| formula | symmetry | method | remark | formation energy per atom [eV atom⁻¹] | measured |
|---|---|---|---|---|---|
| tantalum tungsten carbide Ta3WC4 | Pm-3m | PBEsol | - | -0.47 | - |
| yttrium thallium arsenide Y2TlAs3 | P-6m2 | PBE | doubtful: it includes the strain energy of another functional's geometry | -0.74 | - |
| Al3P2As | P3m1 | PBE | - | -0.58 | - |
| AsTaO4 | Pmn21 | rSCAN | doubtful: it includes the strain energy of another functional's geometry | -2.15 | - |
| silver gallium sulfide AgGaS2 | P-4m2 | WC | doubtful: it includes the strain energy of another functional's geometry | -0.48 | AgGaS2 (I-42d): formation enthalpy = -302.8 kJ/mol (298 K, EMF) |
| Hf4AgZnAl6 intermetallic | C2/m | rev-vdW-DF2 | - | -0.44 | - |
| vanadium titanium silicide VTiSi4 | Amm2 | PBEsol | - | -0.51 | - |
| WSiC2 | P63mc | PBEsol | - | 0.29 | - |
| strontium indium tantalum oxide Sr2InTaO6 | C2/m | SCAN | doubtful: it includes the strain energy of another functional's geometry | -3.00 | - |
| ordered Mg0.5Zn0.5O | C2/m | PBEsol | - | -2.11 | - |
| lead cadmium telluride Pb5CdTe6 | C2/m | PET-MAD-S 1.6 (machine-learned potential) | - | -0.50 | - |
| Ga5AlAs6 | P3m1 | PET-OMAD-S (machine-learned potential) | - | -0.33 | - |